DFT results

MnScAsO in P4/nmm by PBEsol → cell volume per atom 13.7 Å³ per atom